Simulation summary

## HfNbPd (100) surface (No. 129), film 5.1 angstroms in thickness
HSE results
remark: doubtful: it includes the strain energy of another functional's geometry
γ_surf: 2.2 J m⁻²

## La2Pd3InGa4 (No. 21), Si replacing Ga (site 1 of 3), sublattice concentration 1/12
HSE results
remark: doubtful: it includes the strain energy of another functional's geometry
substitutional energy: -0.1 eV

## Rb2AgNbS4, (010)-oriented film, thickness ≈ 14 Å
HSE results
ionisation energy: 5.4 eV

## LaPd8In2 (P-1), (010) surface, 12.3 Å film
N12 results
E_vac − EF: 4.3 eV

## ordered Sr0.5Ca0.5Ga (No. 38)
HSE results
density of states N(E) averaged over approximately EF ± 0.2 eV: 0.389 states/eV per atom
mean Fermi velocity ⟨vF⟩: 6.250 10⁵ m/s

## ordered Y2Se2.5Te0.5 (No. 12), neutral Te-on-Se antisite defect (site 2 of 3), 30-atom supercell
r²SCAN results
average outward displacement of the defect's nearest neighbors: 0.066 Å
greatest distance moved by any host atom: 0.083 Å

## AgCuGa (No. 187), In replacing Ga, sublattice concentration 1/12
r²SCAN results
remark: doubtful
density of states N(E) averaged over approximately EF ± 0.4 eV: 0.276 states/eV per atom

## Hf5Mn4Ru (110) surface (No. 123), film 4.4 angstroms in thickness
r²SCAN results
magnetic moment: 1.0 μB/atom

## TiTa4Mo5 (101) surface (No. 123), film 9.4 angstroms in thickness
optPBE-vdW results
remark: doubtful: it includes the strain energy of another functional's geometry
γ_surf: 3.1 J m⁻²

## cesium hexafluoroaurate (No. 166)
HSE results
theoretical E_gap: 4.8 eV

## TiMo5Ir2 (No. 115)
SCAN+rVV10 results
density of states N(E) averaged over approximately EF ± 0.4 eV: 0.903 states/eV per atom

## InGa2PAs2 (No. 8), neutral P monovacancy, 36-atom supercell
HSE results
theoretical widest band gap in the vicinity of the Fermi level: 0.561 eV
theoretical gap between the highest occupied and lowest unoccupied levels: 0.000 eV

## LiZrMn2Se6 (No. 164), neutral Se monovacancy (next to 3 Mn), 30-atom supercell, referenced to the pure elements
r²SCAN+rVV10 results
E_f: 1.1 eV

## LiCdHgGaTe4 (I-4)
GGA-PBEsol results
B0: 35 GPa

## Ca7In3O2 (Cmmm), neutral In vacancy (next to 10 Ca and 2 In), 24-atom cell
TM results
remark: doubtful: the average over energy may be far from the value at the Fermi level itself, and can even change the other way
density of states N(E) averaged over approximately EF ± 0.4 eV: 0.430 states/eV per atom

## ZrTe (P4/nmm), sheet, 1 layer
r²SCAN+D3(BJ) results
E_vac − EF: 3.6 eV